Simulation summary

crystal & symmetry & case & method & remark & result & experimental value \\
\hline
ordered In0.25Ga0.25Al0.5N & R-3m, No. 166 & -2% uniaxial strain along [0001] & DFT (PBEsol) & - & lowest Γ-point phonon frequency excluding acoustic modes (imaginary reported as negative) 111.1 1/cm; direction-averaged lattice contribution to the thermal conductivity at 300 K 11.43 W/(m·K); phonon thermal conductivity perpendicular to the c-axis at 300 K 12.47 W/(m·K); phonon thermal conductivity along the c-axis at 300 K 9.344 W/(m·K); directionally averaged lattice thermal conductivity at 300 K without isotope scattering 11.47 W/(m·K) & - \\
SnTe2 & R-3m & on the lattice of TiTe2 & rVV10 & - & lowest Γ-point phonon frequency excluding acoustic modes (imaginary reported as negative) 69.57 1/cm & - \\
Ti2Nb2C3 & I4/mmm, No. 139 & - & DFT (PBEsol) & - & lowest Γ-point phonon frequency excluding acoustic modes (imaginary reported as negative) 212.0 1/cm; phonon-induced electrical resistivity parallel to the basal plane at 300 K 24.12 μΩ cm; phonon-limited resistivity along the c axis at 300 K 41.27 μΩ cm; e-ph coupling constant 0.476; mean free path of electrons at 300 K 4.156 nm & - \\
AuC4N3 & Ima2, No. 46 & - & rVV10 & doubtful: it relaxed to a cell whose proportions differ from the given one's by over 8% & lowest Γ-point phonon frequency excluding acoustic modes (imaginary reported as negative) -110.7 1/cm & - \\
CuAu-I ordered In0.5Ga0.5As & P-4m2, No. 115 & +3% uniaxial strain along [001] & DFT (PBEsol) & - & lowest Γ-point phonon frequency excluding acoustic modes (imaginary reported as negative) 59.23 1/cm; direction-averaged lattice contribution to the thermal conductivity at 300 K 17.31 W/(m·K); phonon thermal conductivity perpendicular to the c-axis at 300 K 17.45 W/(m·K); phonon thermal conductivity along the c-axis at 300 K 17.03 W/(m·K); directionally averaged lattice thermal conductivity at 300 K without isotope scattering 17.39 W/(m·K) & unstrained In0.5Ga0.5As (alloy, F-43m): thermal conductivity = 0.05 W/(cm K) (polycrystal, lattice part, minimum of the alloy series) \\
Al4GeHfO10 & Amm2, No. 38 & - & PET-MAD-S 1.6 (machine-learned potential) & - & lowest Γ-point phonon frequency excluding acoustic modes (imaginary reported as negative) 110.6 1/cm & - \\
ordered CuIn0.5Al0.5Se2 & I-4, No. 82 & - & SevenNet-l3i5+D3(BJ) (machine-learned potential) & - & lowest Γ-point phonon frequency excluding acoustic modes (imaginary reported as negative) 49.97 1/cm & - \\
Ba2AgPO6 & I4/m, No. 87 & - & SevenNet-l3i5 (machine-learned potential) & doubtful: it relaxed to a cell whose proportions differ from the given one's by over 8% & lowest Γ-point phonon frequency excluding acoustic modes (imaginary reported as negative) -122.6 1/cm & - \\
TiPdNiGa & F-43m, No. 216 & - & DFT-LDA & - & lowest Γ-point phonon frequency excluding acoustic modes (imaginary reported as negative) 89.24 1/cm & - \\
La2PtGa & Amm2 & - & SevenNet-l3i5 (machine-learned potential) & - & lowest Γ-point phonon frequency excluding acoustic modes (imaginary reported as negative) 54.59 1/cm & - \\
Cu3AlNi2 & P3m1 & - & PET-OMat-S (machine-learned potential) & - & lowest Γ-point phonon frequency excluding acoustic modes (imaginary reported as negative) 66.61 1/cm & - \\
MgZn3Se2Te2 & P3m1 & at 2 GPa & hybrid DFT (HSE06) & - & lowest Γ-point phonon frequency excluding acoustic modes (imaginary reported as negative) 29.03 1/cm & - \\
MgSnSe3 & R-3, No. 148 & - & PET-OMat-S (machine-learned potential) & - & lowest Γ-point phonon frequency excluding acoustic modes (imaginary reported as negative) 58.45 1/cm & - \\
Al2Te3 & Imm2 & - & DFT (PBEsol) & - & lowest Γ-point phonon frequency excluding acoustic modes (imaginary reported as negative) 32.74 1/cm; direction-averaged lattice contribution to the thermal conductivity at 300 K 3.796 W/(m·K); directionally averaged lattice thermal conductivity at 300 K without isotope scattering 3.904 W/(m·K) & - \\
AlInGaBAs4 & Pm, No. 6 & at 6 GPa & hybrid DFT (HSE06) & - & lowest Γ-point phonon frequency excluding acoustic modes (imaginary reported as negative) 54.44 1/cm & - \\
Sn3Si7 & I-4m2 & - & MACE-MPA-0 (machine-learned potential) & - & lowest Γ-point phonon frequency excluding acoustic modes (imaginary reported as negative) 34.78 1/cm & - \\